Computed values

Q: What does HSE06-D3(BJ)//r2SCAN+rVV10 with a ωB97M-V cluster correction give for the etch step (*Ge)SiH3 + HF(g) + H2O(g) → *GeH + H2O(g) + SiH3F(g) (HF breaking the last Si-Ge back bond, with H2O as the proton's relay) on Ge(111), with one H on each top Ge atom (1.25 nm² cell) (remark: not checked against measurements)?
A: The coadsorption energy E_coads of both reactant molecules (negative = bound) is -0.65 eV, the overall reaction energy (isolated reactants to isolated products) is -0.81 eV, the reaction energy from separated reactants to adsorbed products is -1.28 eV and the energy required to desorb both gaseous products is 0.47 eV.

Q: What does RPBE//r2SCAN+rVV10 give for the etch step (*CH2)SiF(CH3)2 + HF(g) + NH3(g) → *CH3 + NH3(g) + SiF2(CH3)2(g) (HF breaking the last Si-C back bond, with NH3 as the proton's relay) on α-cristobalite SiO2(101) with 4.9 single silanols per nm² (1.63 nm² cell) (remark: not checked against measurements; a proton is already shared or passed in the adsorbed state)?
A: The coadsorption energy E_coads of both reactant molecules (negative = bound) is -0.88 eV.

Q: What does HSE06-D3(BJ)//r2SCAN+rVV10 with a ωB97M-V cluster correction give for the etch step (*N)2(*NH)SiF + HF(g) + HF(g) → (*N)(*NH)SiF2 + *NH + HF(g) (HF breaking the Si-N back bond (to *N), with a second HF as the proton's relay) on β-Si3N4(0001) surface with 6.0 OH groups and 6.0 NH groups per nm² (supercell cross-section 1.50 nm²) (remark: not checked against measurements; the surface is metastable, as it has a lower form)?
A: The coadsorption energy E_coads of both reactant molecules (negative = bound) is -1.00 eV.